| crystal | symmetry | system | theory | remark | result |
|---|---|---|---|---|---|
| CuAl | C2/m | Al antisite on the Cu site (Al_Cu), 2a sublattice of Cu, cell setting with β = 125° | r2SCAN + dilute-defect thermodynamics | not checked against measurements | E_f,eff (low T, stoichiometric composition) 0.46 eV |
| a-InGaZnO4 (low density, 4.75 g/cc) | - | O atom (bonded to 1 In, 2 Ga and 1 Zn at 1.84 to 2.35 Å), quenched structure 6, no defects | DFT-r2SCAN | such values missed their lab check; a learned potential made the glass | ¹⁷O quadrupolar coupling constant C_Q -3.54 MHz; asymmetry ηQ of the quadrupole coupling tensor 0.46 |
| the reaction N2H4* → 2 NH2* on Ru(0001) precovered with 11.8 O per nm² | - | 1.02 nm² cell | rev-vdW-DF2 | not checked against measurements | reaction energy at infinite separation of the adsorbed species -0.85 eV |
| GaN | P63mc | γ-line for a rigid shift of 1/3[-12-10] on the (10-10) plane, d = 1.84 Å between the planes either side of the cut, nh = 10×10²⁰ cm^-3 | DFT-r2SCAN | - | slip vector magnitude 3.184 Å |
| an O vacancy near the interface of SiO2 on the polar faces of GaN | - | 2.7 Å into the amorphous SiO2 from interface 2, the N face, (000-1), of GaN against SiO2, at a site bonded to 2 Si | DFT-r2SCAN | one site in one model; not converged with the cell's size; the same calculation in HSE06 missed its lab check | defect effective U parameter centered on charge state +1 -1.38 eV |
| clean Ta(110) surface | - | etch step Cl2(g) → 2 Cl (each on 3 Ta) (Cl2 breaking its Cl-Cl bond), simulation cell with a 1.23 nm² cross-section parallel to the surface | RPBE//r2SCAN+rVV10 | not checked against measurements | reaction energy from the separated reactants to the product -5.69 eV |
| C diffusion along the bcc Mo Σ3[1-10](112) STGB | - | - | DFT-PBEsol | the same calculation in r2SCAN missed its lab check | relative stability of substitutional C (energy above the lowest-energy C state there) 2.23 eV; relative energy of interstitial C, referenced to the most stable C state there 0.00 eV |
| ordered In0.125Al0.875N | Cm | Ru interstitial (Ru_i), chemically ordered alloy | DFT-HSE06 | this charge state isn't settled | nearest-neighbour distance dNN of Ru (neighbour: N), charge +3 2.05 Å; nearest-neighbour distance dNN of Ru (neighbour: N), charge +2 2.16 Å; nearest-neighbour distance dNN of Ru (neighbour: N), charge +1 2.22 Å; nearest-neighbour distance dNN of Ru (neighbour: N), charge -1 2.02 Å; nearest-neighbour distance dNN of Ru (neighbour: N), charge -2 2.08 Å |